Calculated properties

With r2SCAN+rVV10, we obtain for a C atom (bonded to 2 F and 2 C; one of 4 alike) of intact adsorbed octafluorocyclobutane on bare m-ZrO2(-111) surface (surface concentration Γ = 0.75 nm⁻²) a shortest C–F bond length of 1.33 Å, a longest C–F bond of 1.34 Å, a length of the C–C bond of 1.57 Å and a vertical distance above the highest heavy atom of the adsorbate-free surface of 3.6 Å.